First-principles data

r²SCAN predicts that the (O_{i} + V_{Si}) complex in hafnium disilicide (HfSi2) [Cmcm, no. 63] (vacancy on the 4c Si site whose nearest neighbor is Si at 2.58 Å) (remark: not checked against measurements) has a relative formation energy of O (most stable site = 0) under extreme Hf-rich conditions, at which a native defect forms at no energy cost of 0.81 eV, a relative formation energy of O (most stable site = 0) under extreme Si-rich conditions, at which a native defect forms at no energy cost of 1.38 eV and a defect formation energy relative to the lowest-energy O site, with chemical potentials halfway between their extremes of 0.81 eV.
RPBE predicts that interstitial O next to a vacancy of Ti in Al3Ti [I4/mmm] (D022 structure) (remark: not checked against measurements) has a relative formation energy of O (most stable site = 0) under extreme Al-rich conditions, at which a native defect forms at no energy cost of 0.00 eV, a relative formation energy of O (most stable site = 0) under extreme Ti-rich conditions, at which a native defect forms at no energy cost of 1.26 eV and a defect formation energy relative to the lowest-energy O site, with chemical potentials halfway between their extremes of 0.36 eV.
r²SCAN predicts that the (O_{i} + V_{Y}) complex in yttrium monosilicide (YSi) [Cmcm, no. 63] (in a hole beside the vacant site) (remark: not checked against measurements; probably only metastable against splitting into two defects) has a relative formation energy of O (most stable site = 0) under extreme Y-rich conditions, at which a native defect forms at no energy cost of 5.41 eV, a relative formation energy of O (most stable site = 0) under extreme Si-rich conditions, at which a native defect forms at no energy cost of 1.02 eV and a defect formation energy relative to the lowest-energy O site, with chemical potentials halfway between their extremes of 2.77 eV.